DFT results

| Crystal | Symmetry | System | Method | Remark | Vacuum work function [eV] |
|---|---|---|---|---|---|
| Y6GaAs2 | P-62m | (10-10) surface plane, 6.8 Å film | r2SCAN | - | 2.94 |
| TiAu2 | I4/mmm | (101) surface plane, 9.5 Å film | HISS | doubtful | 4.71 |